gaseous cod, 10 Pa in 100 Pa of N2, cod: 1,5-cyclooctadiene by unimolecular rate theory on CCSD(T)//PBE0-D3(BJ) (remark: the same calculation in ωB97M-V missed its lab check on main-group rates; faster routes may be missing) → log10 of the total one-step unimolecular decomposition rate in s⁻¹ (100 °C) -26.6, log10 of the total one-step unimolecular decomposition rate in s⁻¹ (200 °C) -18.2, log10 of the total one-step unimolecular decomposition rate in s⁻¹ (300 °C) -12.7, log10 of the total one-step unimolecular decomposition rate in s⁻¹ (400 °C) -8.9, temperature at which the total one-step unimolecular decomposition rate reaches 0.01 s⁻¹ 675 °C
gaseous AlH(CH3)Br, N₂ bath gas at 100 Pa, reactant at 10 Pa by unimolecular rate theory on CCSD(T)//PBE0-D3(BJ) (remark: the same calculation in ωB97M-V missed its lab check on main-group rates) → log10 of the total one-step unimolecular decomposition rate in s⁻¹ (100 °C) -26.3, log10 of the total one-step unimolecular decomposition rate in s⁻¹ (200 °C) -17.9, log10 of the total one-step unimolecular decomposition rate in s⁻¹ (300 °C) -12.4, log10 of the total one-step unimolecular decomposition rate in s⁻¹ (400 °C) -8.6, temperature at which the total one-step unimolecular decomposition rate reaches 0.01 s⁻¹ 685 °C
gaseous Al(CH3CH(CH3)O)Cl2, N₂ bath gas at 100 Pa, reactant at 10 Pa by unimolecular rate theory on PBE0-D3(BJ) (remark: the same calculation in ωB97M-V missed its lab check on main-group rates) → log10 of the total one-step unimolecular decomposition rate in s⁻¹ (100 °C) -5.5, log10 of the total one-step unimolecular decomposition rate in s⁻¹ (200 °C) -0.6, log10 of the total one-step unimolecular decomposition rate in s⁻¹ (300 °C) 2.1, log10 of the total one-step unimolecular decomposition rate in s⁻¹ (400 °C) 3.8, temperature at which the total one-step unimolecular decomposition rate reaches 0.01 s⁻¹ 165 °C